First-principles data

compound; symmetry; system; theory; remark; result
D022 niobium trialuminide; I4/mmm; Be_Al (site 1 of 2), with 6.67% beryllium; HISS; -; DOS near EF (about ±0.4 eV) 0.187 states/eV per atom
TiMo5PtAl; Pmm2; neutral V_Ti, supercell size: 32 atoms; hybrid DFT (HSE06); doubtful: the average over energy may be far from the value at the Fermi level itself, and can even change the other way; DOS near EF (about ±0.4 eV) 0.660 states/eV per atom
Sr3CoIrO6; R-3c; Fe substituting for Ir, 1 in 4; DFT (r2SCAN); -; "DOS near EF (about ±0.4 eV) 0.378 states/eV per atom; spin polarization near the Fermi level -87.01 %; total spin magnetic moment of the cell 17 Bohr magnetons; maximum local spin moment 2.728 Bohr magnetons"
Zr2Mo3Si4; P2_1/c; neutral Ar_i, supercell size: 36 atoms; MGGAC; -; DOS near EF (about ±0.4 eV) 0.508 states/eV per atom
D019 Fe3Ga; P6_3/mmc; Ni_Fe, site fraction 1/18; DFT (PBEsol); -; "DOS near EF (about ±0.4 eV) 0.805 states/eV per atom; spin polarization near the Fermi level -12.88 %; total spin magnetic moment of the cell 37.09 Bohr magnetons; maximum local spin moment 2.268 Bohr magnetons"
Mo5RuPtAl; Pmm2; neutral Pt_Mo (site 3 of 3), supercell size: 32 atoms; DFT (PBEsol); -; DOS near EF (about ±0.4 eV) 0.727 states/eV per atom
UV2; Fd-3m; Lu_U, site fraction 1/8; hybrid DFT (HSE06); -; DOS near EF (about ±0.4 eV) 1.105 states/eV per atom
Pt8Sn; I4/mmm; -; DFT (PBEsol); -; DOS near EF (about ±0.4 eV) 0.931 states/eV per atom
LaYSi2; Amm2; -; DFT (PBEsol); -; "DOS near EF (about ±0.4 eV) 0.647 states/eV per atom; G_Hill 54.25 GPa; aggregate Young's modulus Y (VRH) 132.8 GPa; highest zone-center phonon frequency of the computed cell 350.1 cm^-1; LaSi–YSi mixing energy (Cmcm endmembers as reference) 36.79 meV/atom; Voigt-Reuss-Hill Poisson ratio ν_VRH 0.224"
Sc4BiSb2; I-42d; -; optB88-vdW; -; DOS near EF (about ±0.4 eV) 0.998 states/eV per atom
La9In3O2; P-3m1; -; hybrid DFT (HSE06); -; DOS near EF (about ±0.4 eV) 0.674 states/eV per atom
CaPd2Au4; I4/mmm; -; r²SCAN+SOC; -; DOS near EF (about ±0.4 eV) 0.351 states/eV per atom
Hf2Ti3Rh; R-3m; -; hybrid DFT (HSE06); -; DOS near EF (about ±0.4 eV) 1.025 states/eV per atom
ZrRh8Sb2; Immm; -; DFT (PBEsol); -; DOS near EF (about ±0.4 eV) 0.801 states/eV per atom
Pd3Ag; Cmmm; neutral Ag_Pd (next to 2 Ag and 10 Pd), supercell size: 32 atoms; DFT (PBEsol); -; DOS near EF (about ±0.4 eV) 1.065 states/eV per atom
ordered TaW0.5Mo0.5N2; P2/m; -; DFT (LDA); -; DOS near EF (about ±0.4 eV) 0.393 states/eV per atom